DFT results

1. SrZrPI in R3m, no. 160, (11-20) facet, film thickness 6.0 Å: r2SCAN meta-GGA surface energy 0.61 J/m2
2. Mn2Fe3Co2, (110) film, about 11 Å thick (on the ordered crystal's own axes), with Pt for the outermost Co: WC density of states within about 0.2 eV of the Fermi energy 1.274 states/eV per atom, spin polarization near the Fermi level 1.31 %, highest spin magnetic moment among all atomic sites 2.671 μB